Computed values

1. scheelite-type RbO$_4$I (001), 12.9 Å film: MVS E$_{vac}$ − E$_{VBM}$ 8.24 eV